Y2AlSi2 [Immm, #71], (100) slab, 4.1 Å thick film / DFT (r2SCAN) (remark: doubtful) / D(E) averaged from about 0.2 eV below to about 0.2 eV above E_F 0.390 states/eV per atom
W5Mo [Cmmm, #65] / SevenNet-0 (machine-learned potential) / volume per atom 16.2 Å³/atom
CoFe [Amm2, #38], (010) slab, 8.0 Å thick film / DFT-PBE / surface formation energy 2.29 J m⁻²
beta-GaSe, nanosheet, layer count 4 / LAK / electron affinity χ 3.73 eV [experimental value: GaSe (phase not stated): electron affinity 3.35 eV]
Mg2ZnO3 [P-3m1], (10-10) surface, 5.2 Å film / DFT-PBEsol / electron affinity χ 4.26 eV
B2 VFe, (110) slab, 12.2 Å thick film / DFT-PBE (remark: doubtful) / surface formation energy 2.40 J m⁻²
SnSi5C4Ge2 [P1, #1], neutral native Si interstitial (Si_i), 24 atoms/cell / optB88-vdW / D(E) averaged from about 0.4 eV below to about 0.4 eV above E_F 0.133 states/eV per atom
CaMg3Se4 [Pm-3m, #221] / DFT (r2SCAN) / reciprocal of the direction-averaged inverse hole effective mass 0.386 mₑ / Voigt–Reuss–Hill shear modulus 42.38 GPa / Young's modulus (Voigt–Reuss–Hill average) 103.5 GPa / energy relative to the composition-weighted average of MgSe and CaSe in their Fm-3m forms 58.29 meV/atom / Poisson's ratio (Voigt–Reuss–Hill average) 0.221 / aggregate compressional wave velocity V_P 5.413 km/s
AlCu [P4/mmm], (110) surface, 14.0 Å film / DFT-PBEsol / ⟨d_NN⟩ 2.557 Å / slab thickness d between the centres of the outermost atoms 12.31 Å / closest atom–atom distance 2.506 Å
CoV2Se4 [C2/m], (010) surface, 5.0 Å film / DFT-PBEsol / net spin moment 0.14 μB per atom
Ga4AlP2As3 [I-4m2, #119], (100) slab, 3.9 Å thick film / DFT-PBEsol / ionisation energy 5.41 eV
Ga2SbBi [R3m, #160], (11-20) slab, 9.0 Å thick film / DFT (r2SCAN) / electron affinity χ 3.94 eV
LaFeSi [P4/nmm, #129], (100) slab, 4.0 Å thick film / vdW-DF-C09 / D(E) averaged from about 0.2 eV below to about 0.2 eV above E_F 0.426 states/eV per atom / spin polarization ratio near the Fermi energy -42.93 % / largest single-site spin moment (m_max) 1.197 μB
Ni2GaSb [Pmn2_1, #31] / PET-OMat-S (machine-learned potential) / bulk modulus B_0 98 GPa
RbFe2As2 [I4/mmm, #139], (101) slab, 7.2 Å thick film / DFT-PBE / net spin moment 0.64 μB per atom
hexagonal-diamond Ge [P63/mmc], (11-20) surface, 8.0 Å film, hydrogen-capped / HSEsol / calculated minimum vertical band gap 2.324 eV